Computed values

According to transition-state theory with Eckart tunneling on ωB97M-V//ωB97X-D3(BJ), the gas-phase protolysis Ta(N(CH3)2)5 + CH3OH → Ta(N(CH3)2)4(CH3O) + HN(CH3)2 (remark: this method missed its lab check on rates; overstated, as the saddle lies below the reactants) has a log10 of the fraction of collisions leading to reaction at 100 °C (high-pressure limit) of -4.0, a log10 of the fraction of collisions leading to reaction at 200 °C (high-pressure limit) of -4.5, a log10 of the fraction of collisions leading to reaction at 300 °C (high-pressure limit) of -4.8 and a log10 of the fraction of collisions leading to reaction at 400 °C (high-pressure limit) of -4.9.

At the transition-state theory with Eckart tunneling on ωB97M-V//ωB97X-D3(BJ) level, the gas-phase silylation SiH(N(CH3)2)3 + Si2H6 → CH3N(CH3)SiH(SiH3)N(CH3)CH3 + SiH3N(CH3)2 (remark: not checked against measurements) shows a log10 of the fraction of collisions leading to reaction at 100 °C (high-pressure limit) of -30.2, a log10 of the fraction of collisions leading to reaction at 200 °C (high-pressure limit) of -25.3, a log10 of the fraction of collisions leading to reaction at 300 °C (high-pressure limit) of -22.1 and a log10 of the fraction of collisions leading to reaction at 400 °C (high-pressure limit) of -19.8.

According to transition-state theory with Eckart tunneling on ωB97M-V//ωB97X-D3(BJ), the gas-phase oxidative addition Rh(acac)(cod) + N2H4 → Rh(acac)(NH2)2(cod) (acac: acetylacetonate, cod: 1,5-cyclooctadiene) (remark: this method missed its lab check on rates; spin-contaminated; may be far slower at low pressure) has a log10 of the fraction of collisions leading to reaction at 100 °C (high-pressure limit) of -35.3, a log10 of the fraction of collisions leading to reaction at 200 °C (high-pressure limit) of -29.0, a log10 of the fraction of collisions leading to reaction at 300 °C (high-pressure limit) of -24.8 and a log10 of the fraction of collisions leading to reaction at 400 °C (high-pressure limit) of -21.9.

According to transition-state theory with Eckart tunneling on ωB97M-V//ωB97X-D3(BJ), the exchange reaction HfH₃(CH₃O)(g) + SiH₄(g) → HfH₄(g) + SiH₃OCH₃(g) (remark: not checked against measurements; in ωB97M-V at 300 °C it's limited by the products' separation, so only an upper bound) has a log10 of the fraction of collisions leading to reaction at 100 °C (high-pressure limit) of -19.3, a log10 of the fraction of collisions leading to reaction at 200 °C (high-pressure limit) of -15.2, a log10 of the fraction of collisions leading to reaction at 300 °C (high-pressure limit) of -12.5 and a log10 of the fraction of collisions leading to reaction at 400 °C (high-pressure limit) of -10.6.

According to transition-state theory with Eckart tunneling on ωB97M-V//ωB97X-D3(BJ), the gas-phase reaction Al(CH₃)₃ + HBr → Al(CH₃)₂Br + CH₄ (remark: this method missed its lab check on rates; overstated, as the saddle lies below the reactants) has a log10 of the fraction of collisions leading to reaction at 100 °C (high-pressure limit) of -4.0, a log10 of the fraction of collisions leading to reaction at 200 °C (high-pressure limit) of -3.9, a log10 of the fraction of collisions leading to reaction at 300 °C (high-pressure limit) of -3.8 and a log10 of the fraction of collisions leading to reaction at 400 °C (high-pressure limit) of -3.7.

At the transition-state theory with Eckart tunneling on ωB97M-V//ωB97X-D3(BJ) level, the gas-phase silylation MoHCp(CO)3 + SiH4 → MoH(SiH3)(CO)3 + CpH (remark: not checked against measurements; a lower saddle may exist) shows a log10 of the fraction of collisions leading to reaction at 100 °C (high-pressure limit) of -34.5, a log10 of the fraction of collisions leading to reaction at 200 °C (high-pressure limit) of -28.0, a log10 of the fraction of collisions leading to reaction at 300 °C (high-pressure limit) of -23.7 and a log10 of the fraction of collisions leading to reaction at 400 °C (high-pressure limit) of -20.7.

At the transition-state theory with Eckart tunneling on ωB97M-V//ωB97X-D3(BJ) level, the gas-phase protolysis Ti(CH3)2Cp2 + CH3OH → Ti(CH3O)(CH3)Cp2 + CH4 (remark: this method missed its lab check on rates) shows a log10 of the fraction of collisions leading to reaction at 100 °C (high-pressure limit) of -16.6, a log10 of the fraction of collisions leading to reaction at 200 °C (high-pressure limit) of -14.4, a log10 of the fraction of collisions leading to reaction at 300 °C (high-pressure limit) of -13.0 and a log10 of the fraction of collisions leading to reaction at 400 °C (high-pressure limit) of -11.9.

At the transition-state theory with Eckart tunneling on ωB97M-V//ωB97X-D3(BJ) level, the abstraction reaction Ti(CH₃)Cl₃ + SiCl₃ → Ti(CH₃)Cl₂ + SiCl₄ in the gas phase (remark: not checked against measurements) shows a log10 of the fraction of collisions leading to reaction at 100 °C (high-pressure limit) of -6.9, a log10 of the fraction of collisions leading to reaction at 200 °C (high-pressure limit) of -6.8, a log10 of the fraction of collisions leading to reaction at 300 °C (high-pressure limit) of -6.7 and a log10 of the fraction of collisions leading to reaction at 400 °C (high-pressure limit) of -6.6.

According to transition-state theory with Eckart tunneling on ωB97M-V//ωB97X-D3(BJ), the gas-phase protolysis In(CH3)I2 + HI → InI3 + CH4 (remark: this method missed its lab check on rates) has a log10 of the fraction of collisions leading to reaction at 100 °C (high-pressure limit) of -11.8, a log10 of the fraction of collisions leading to reaction at 200 °C (high-pressure limit) of -10.3, a log10 of the fraction of collisions leading to reaction at 300 °C (high-pressure limit) of -9.3 and a log10 of the fraction of collisions leading to reaction at 400 °C (high-pressure limit) of -8.5.

At the transition-state theory with Eckart tunneling on ωB97M-V//ωB97X-D3(BJ) level, the exchange reaction TaH(CH₃)₂Cl₂(g) + AlH₃(g) → TaH₂(CH₃)Cl₂(g) + AlH₂(CH₃)(g) (remark: not checked against measurements; overstated, as the saddle lies below the reactants) shows a log10 of the fraction of collisions leading to reaction at 100 °C (high-pressure limit) of -0.4, a log10 of the fraction of collisions leading to reaction at 200 °C (high-pressure limit) of -1.2, a log10 of the fraction of collisions leading to reaction at 300 °C (high-pressure limit) of -1.8 and a log10 of the fraction of collisions leading to reaction at 400 °C (high-pressure limit) of -2.3.

According to transition-state theory with Eckart tunneling on ωB97M-V//ωB97X-D3(BJ), the gas-phase reaction MoO2Br2 + SiCl(OSiH3)3 → MoO2BrCl + SiBr(OSiH3)3 (second reactant: a molecular model of a chloride; surface modeled: silica) (remark: not checked against measurements) has a log10 of the fraction of collisions leading to reaction at 100 °C (high-pressure limit) of -23.5, a log10 of the fraction of collisions leading to reaction at 200 °C (high-pressure limit) of -20.1, a log10 of the fraction of collisions leading to reaction at 300 °C (high-pressure limit) of -17.9 and a log10 of the fraction of collisions leading to reaction at 400 °C (high-pressure limit) of -16.3.

According to transition-state theory with Eckart tunneling on ωB97M-V//ωB97X-D3(BJ), the homogeneous gas-phase silylation step GeH₄ + SiHCl₃ → GeH₃SiCl₃ + H₂ (remark: not checked against measurements) has a log10 of the fraction of collisions leading to reaction at 100 °C (high-pressure limit) of -42.8, a log10 of the fraction of collisions leading to reaction at 200 °C (high-pressure limit) of -34.7, a log10 of the fraction of collisions leading to reaction at 300 °C (high-pressure limit) of -29.3 and a log10 of the fraction of collisions leading to reaction at 400 °C (high-pressure limit) of -25.5.